{"compound": "nitrided GeO2 layer on (001)-oriented Ge", "system": "Ge dangling bond (backed by three Ge) with added F (charge 0; 0.7 Å into the Ge from the interface; nearest its centre are F at 0.9 Å, Ge at 0.9 Å and Ge at 2.6 Å) in a stack", "method": "PBEsol on HSE06 geometries", "remark": "atoms' shifts narrowly missed their lab check; one small model of the interface", "initial-state shift in the 2p binding energy of one germanium atom caused by the defect centered 3.5 Å away [eV]": -0.06, "initial-state shift in the 1s binding energy of one nitrogen atom caused by the defect centered 3.7 Å away [eV]": 0.06, "initial-state shift in the 2p binding energy of one germanium atom caused by the defect centered 3.7 Å away [eV]": 0.01, "initial-state shift in the 1s binding energy of one oxygen atom caused by the defect centered 3.8 Å away [eV]": 0.04, "initial-state shift in the 2p binding energy of one germanium atom caused by the defect centered 3.8 Å away [eV]": 0.03, "initial-state shift in the 1s binding energy of one oxygen atom caused by the defect centered 4.0 Å away [eV]": 0.01}